{"formula": "RhPd4(10-11) surface", "sg": "R-3m, No. 166", "case": "7.1 Å film", "xc": "HSE06", "remark": "doubtful: the average over energy may be far from the value at the Fermi level itself, and can even change the other way", "average DOS within approximately ±0.2 eV of the Fermi level [states/eV per atom]": 0.895}
{"formula": "Mg2PtPd3(010) surface", "sg": "Cmmm, No. 65", "case": "18.2 Å film", "xc": "optPBE-vdW", "average DOS within approximately ±0.2 eV of the Fermi level [states/eV per atom]": 0.511}
{"formula": "SrMgAu2Ga2", "sg": "P-3m1", "case": "(10-10) surface, 15.4 Å film", "xc": "TM", "average DOS within approximately ±0.2 eV of the Fermi level [states/eV per atom]": 0.479}
{"formula": "Nb2Co2In", "sg": "P4/mbm", "case": "(100) surface, 7.0 Å film", "xc": "LDA", "average DOS within approximately ±0.2 eV of the Fermi level [states/eV per atom]": 0.999}
{"formula": "Au6Ag5In", "case": "slab model of the (001) surface, about 12 Å thick ({110} on the underlying tetragonal axes)", "xc": "HSE06", "remark": "doubtful", "average DOS within approximately ±0.2 eV of the Fermi level [states/eV per atom]": 0.267}
{"formula": "Pd6CuZn2(100) surface", "sg": "Fmmm, No. 69", "case": "4.0 Å film", "xc": "HSE06", "average DOS within approximately ±0.2 eV of the Fermi level [states/eV per atom]": 0.259}
{"formula": "Bi2AsS", "sg": "R-3m, No. 166", "xc": "r²SCAN+SOC", "average DOS within approximately ±0.2 eV of the Fermi level [states/eV per atom]": 0.412, "Fermi-surface average of v_F [10⁵ m/s]": 7.958}
{"formula": "CuAuSn", "sg": "I4/mmm", "case": "(100) surface, 8.2 Å film", "xc": "r²SCAN+SOC", "remark": "doubtful", "average DOS within approximately ±0.2 eV of the Fermi level [states/eV per atom]": 0.348}
{"formula": "CoMoP2", "sg": "P63/mmc", "case": "(11-20) surface, 8.2 Å film", "xc": "WC", "average DOS within approximately ±0.2 eV of the Fermi level [states/eV per atom]": 0.727}
{"formula": "LaIn3Bi2(001) surface", "sg": "C2/c, No. 15", "case": "9.2 Å film", "xc": "optPBE-vdW", "average DOS within approximately ±0.2 eV of the Fermi level [states/eV per atom]": 0.403}
{"formula": "YAsO", "sg": "Imm2", "case": "(100) surface, 7.8 Å film", "xc": "SG4", "average DOS within approximately ±0.2 eV of the Fermi level [states/eV per atom]": 0.116}
{"formula": "Pt2Cu", "case": "slab model of the (0001) surface, about 13 Å thick", "xc": "MS0", "remark": "doubtful", "average DOS within approximately ±0.2 eV of the Fermi level [states/eV per atom]": 1.040}